First-principles data

r²SCAN-L run on hexagonal Rh₂Sr (P6₃/mmc, no. 194) (remark: doubtful: it includes the strain energy of another functional's geometry) finished: E_form = -0.26 eV atom⁻¹
PET-OMAD-S (machine-learned potential) run on B82-Zr2Al (P63/mmc) finished: E_form = -0.36 eV atom⁻¹
HSE06 run on orthorhombic Ag₃PTe₄ (Pmn2₁, no. 31) finished: E_form = -0.07 eV atom⁻¹
SCAN+rVV10 run on HfV2MoO6 (R3) (remark: doubtful: it includes the strain energy of another functional's geometry) finished: E_form = -2.63 eV atom⁻¹
MACE-MPA-0+D3(BJ) (machine-learned potential) run on rhombohedral ZnSiO₃ (R3m, no. 160) finished: E_form = -2.15 eV atom⁻¹; vs experiment: ZnSiO3 (orthorhombic, Pbca): formation enthalpy -1232 kJ/mol
r2SCAN run on triclinic Ti₃TaNb₂Hf₂C₈ (P1, no. 1) finished: E_form = -0.96 eV atom⁻¹
LDA run on orthorhombic Pt₂Pd₂SiGe (Imma, no. 74) (remark: doubtful: it includes the strain energy of another functional's geometry) finished: E_form = -0.56 eV atom⁻¹
MACE-MPA-0+D3(BJ) (machine-learned potential) run on monoclinic Mg₄TeSeCl₄ (C2/m, no. 12) finished: E_form = -1.60 eV atom⁻¹
MACE-MPA-0 (machine-learned potential) run on monoclinic Al₂CdZnAg₄Te₈ (C2, no. 5) finished: E_form = -0.32 eV atom⁻¹
PET-OMat-S (machine-learned potential) run on Zr3Ta3NiGe2 (P-62m) finished: E_form = -0.32 eV atom⁻¹
vdW-DF-cx run on cubic IrSbTe (P2₁3, no. 198) (remark: doubtful: it includes the strain energy of another functional's geometry) finished: E_form = -0.38 eV atom⁻¹
PBEsol run on L12 Rh₃Nb finished: E_form = -0.55 eV atom⁻¹
PET-OMat-S+D3(BJ) (machine-learned potential) run on trigonal GaHgTeI (P3m1, no. 156), 2D slab, 1 ML finished: E_form = -0.32 eV atom⁻¹
HSE06+D3(BJ) run on monoclinic Zr₂SeTe₃ (Pm, no. 6) (remark: doubtful: it includes the strain energy of another functional's geometry) finished: E_form = -1.14 eV atom⁻¹
r2SCAN run on trigonal Ga₂ZnY₃ (P-3m1, no. 164) finished: E_form = -0.60 eV atom⁻¹
r²SCAN+rVV10 run on cubic FeRbCs₂F₆ (Fm-3m, no. 225) finished: E_form = -2.98 eV atom⁻¹
r²SCAN+D3(BJ)-ATM run on monoclinic HfCu₂Se₃ (P2₁/m, no. 11) finished: E_form = -0.81 eV atom⁻¹
PBEsol run on tetragonal Sc₄Mg₅ (I4/mmm, no. 139) finished: E_form = -0.03 eV atom⁻¹
PBEsol run on orthorhombic YAcSr₂O₄I₂ (Amm2, no. 38) finished: E_form = -2.91 eV atom⁻¹
N12 run on monoclinic Hg₈Mg₂S₂Te₇Se (Pm, no. 6) (remark: doubtful: it includes the strain energy of another functional's geometry) finished: E_form = -0.23 eV atom⁻¹
PBEsol run on orthorhombic Cd₂TlRbK₂Si₂S₈ (P222, no. 16) finished: E_form = -0.88 eV atom⁻¹
r2SCAN run on orthorhombic BiIn₂Au₃ (Cmcm, no. 63) (remark: doubtful: it includes the strain energy of another functional's geometry) finished: E_form = -0.19 eV atom⁻¹
optB88-vdW run on monoclinic Bi₄Ca₄O₈IBr₃ (Cm, no. 8) (remark: doubtful: it includes the strain energy of another functional's geometry) finished: E_form = -2.29 eV atom⁻¹
PET-OMat-S (machine-learned potential) run on monoclinic FeSrN₂ (P2₁/c, no. 14) finished: E_form = -0.56 eV atom⁻¹
LDA run on cubic Mg₆Sb₂N (Fm-3m, no. 225) finished: E_form = -0.53 eV atom⁻¹
rev-vdW-DF2 run on rhombohedral ScGeBiTe₄ (R3m, no. 160), 2D slab, 1 ML finished: E_form = -0.47 eV atom⁻¹
r2SCAN run on monoclinic Be₈Rb₂As₅P (P2/m, no. 10) finished: E_form = -0.30 eV atom⁻¹
r²SCAN+rVV10 run on RbMgCrF6 (P312) (remark: doubtful: it includes the strain energy of another functional's geometry) finished: E_form = -3.38 eV atom⁻¹
r2SCAN run on CaIrO4 (P21/c) finished: E_form = -1.57 eV atom⁻¹
r2SCAN run on cubic InZnRhIr (P-43m, no. 215) finished: E_form = -0.34 eV atom⁻¹
LDA run on hexagonal GaYO₃ (P6₃cm, no. 185) (remark: doubtful: it includes the strain energy of another functional's geometry) finished: E_form = -3.14 eV atom⁻¹
HSE06 run on monoclinic HgCdMg₂SeTe₃ (Pm, no. 6) finished: E_form = -0.77 eV atom⁻¹